YIr on InGaAs2(001); r²SCAN with HSE06 band edges (remark: this method failed its lab check); electron barrier: -0.39 eV; hole barrier: 0.90 eV